BaTm2S4 (Pnma), (001) surface, ending in S over BaS, from the bulk band edges by hybrid DFT (HSE06) (remark: 4f levels left out) → electron affinity 3.51 eV
(001) Rb<sub>4</sub>P<sub>21</sub>I surface (Cmcm, no. 63), outermost layer half a plane of Rb, subsurface 2 P, from the bulk band edges by r2SCAN+rVV10 → electron affinity 3.14 eV
HgCdSeS (R3m), (11-20) surface, ending in HgCdSeS over HgCdSeS, from the bulk band edges by r2SCAN+rVV10 → electron affinity 5.40 eV
(101) ordered Ba<sub>0.2</sub>Sr<sub>0.8</sub>O surface (C2/m, no. 12), outermost layer BaSr<sub>4</sub>O<sub>5</sub>, subsurface BaSr<sub>4</sub>O<sub>5</sub>, from the bulk band edges by DFT (r2SCAN) → electron affinity 0.47 eV
(110) Y<sub>3</sub>AsO<sub>6</sub> surface (Cmc2<sub>1</sub>, no. 36), outermost layer Y, subsurface O, from the bulk band edges by hybrid DFT (HSE06) → electron affinity 1.49 eV
(001) TlBF<sub>4</sub> surface (Pnma, no. 62), outermost layer F, subsurface F and Tl, from the bulk band edges by hybrid DFT (HSE06) → electron affinity 1.81 eV
(102) BeCd<sub>3</sub>Te<sub>4</sub> surface (I-42m, no. 121), outermost layer Te, subsurface Cd<sub>3</sub>BeTe<sub>2</sub>, from the bulk band edges by r2SCAN+rVV10 → electron affinity 3.83 eV
(103) Sc<sub>2</sub>Cu<sub>2</sub>Sr<sub>3</sub>O<sub>5</sub>S<sub>2</sub> surface (I4/mmm, no. 139), outermost layer ScO (out of CuScO<sub>2</sub>), subsurface O, from the bulk band edges by DFT (r2SCAN) → electron affinity 1.18 eV
(0001) BiSb<sub>3</sub>Te<sub>6</sub> surface (R3m, no. 160), outermost layer Te, subsurface Sb, Te and Bi, from the bulk band edges by hybrid DFT (HSE06) → electron affinity 4.26 eV
(100) Fe<sub>2</sub>La<sub>2</sub>S<sub>5</sub> surface (Cmc2<sub>1</sub>, no. 36), outermost layer Fe2La2S5, subsurface Fe2La2S5, from the bulk band edges by hybrid DFT (HSE06) → electron affinity 3.00 eV
MgSn2F6 (P21/c), (011) surface, ending in F over Sn, from the bulk band edges by DFT (r2SCAN) → electron affinity 2.81 eV
(10-10) AgLa<sub>3</sub>GeS<sub>7</sub> surface (P6<sub>3</sub>, no. 173), outermost layer S, subsurface S and La, from the bulk band edges by hybrid DFT (HSE06) → electron affinity 3.46 eV
(001) U<sub>2</sub>Rb<sub>2</sub>O<sub>7</sub> surface (P2<sub>1</sub>/c, no. 14), outermost layer half a plane of O, subsurface O and O, from the bulk band edges by hybrid DFT (HSE06) → electron affinity 2.38 eV
(100) CrRb<sub>2</sub>F<sub>5</sub> surface (Pnma, no. 62), outermost layer Rb (out of RbCr), subsurface 2 F, F, Cr (out of RbCr), Rb<sub>2</sub>F<sub>4</sub> and RbCr, from the bulk band edges by r2SCAN+U → electron affinity 1.80 eV
(001) GaHg<sub>2</sub>AgS<sub>4</sub> surface (I-42m, no. 121), outermost layer half a plane of Hg, subsurface 2 S, from the bulk band edges by DFT (r2SCAN) → electron affinity 5.02 eV
(010) Ta<sub>2</sub>MgS<sub>4</sub> surface (Imm2, no. 44), outermost layer 2 S, subsurface 2 Ta, from the bulk band edges by hybrid DFT (HSE06) → electron affinity 5.22 eV
AgTi2(PO4)3 (R-3c), (11-20) surface, ending in 4 O over P and 2 P, from the bulk band edges by hybrid DFT (HSE06) → electron affinity 6.30 eV
(100) MnScAsO surface (P4/nmm, no. 129), outermost layer MnScAsO, subsurface MnScAsO, from the bulk band edges by DFT (r2SCAN) → electron affinity 3.37 eV
CdZn3Se4 (P-4m2), (114) surface, ending in CdZn3Se4 over CdZn3Se4, from the bulk band edges by r2SCAN+rVV10 → electron affinity 4.38 eV
(001) ordered Sc<sub>0.125</sub>Ga<sub>0.875</sub>N surface (Cm, no. 8), outermost layer Ga<sub>2</sub>N<sub>2</sub>, subsurface Ga<sub>2</sub>N<sub>2</sub> and ScGaN<sub>2</sub>, from the bulk band edges by DFT (r2SCAN) → electron affinity 3.39 eV
(110) ordered Sn<sub>0.25</sub>Ge<sub>0.5</sub>Si<sub>0.25</sub> surface (I-42d, no. 122), outermost layer Ge, subsurface SnSi, from the bulk band edges by DFT (r2SCAN) → electron affinity 4.03 eV
(010) TeSeO<sub>4</sub> surface (Cc, no. 9), outermost layer O, subsurface TeO<sub>2</sub>, from the bulk band edges by hybrid DFT (HSE06) → electron affinity 3.74 eV
columbite-type MgV2O6 (Pbcn), (110) surface, ending in O over O and V, from the bulk band edges by DFT (r2SCAN) → electron affinity 6.16 eV
(01-1) C<sub>7</sub>H<sub>7</sub>LaN<sub>2</sub>O<sub>8</sub> surface (P-1, no. 2), outermost layer O, subsurface H (out of HN), CH, O (out of HO), half a plane of C, CO, H (out of HO), N (out of HN), N and C, from the bulk band edges by r2SCAN+rVV10 → electron affinity 4.58 eV